compound  space group  functional  enthalpy of formation [eV/atom]
Ba₅Bi₂Te₂  R3  r²SCAN+rVV10  -1.59